Calculations on SnCd5Se5Te (P3m1) with TPSS (remark: doubtful: it includes the strain energy of another functional's geometry) yield an energy of formation of -0.47 eV/atom.

With r²SCAN, we obtain for Rh2CuSi (Fm-3m) an energy of formation of -0.57 eV/atom.

With PET-OMat-S (machine-learned potential), we obtain for ordered Hf1.5Zr0.5CN (P4/mmm) an energy of formation of -1.45 eV/atom.

Calculations on ZrNb2AlC2 (P63/mmc) with PBEsol yield an energy of formation of -0.72 eV/atom.

With r²SCAN, we obtain for Ti4GeSi (I422) an energy of formation of -0.67 eV/atom.

Calculations on NbNi2Si2 (P4/mbm) with LAK (remark: doubtful: it includes the strain energy of another functional's geometry) yield an energy of formation of -0.37 eV/atom.

With PBEsol+D3(BJ), we obtain for RbAsTe2 (R3m) an energy of formation of -0.45 eV/atom.

With r²SCAN, we obtain for NbCr3 (Immm) an energy of formation of 0.31 eV/atom.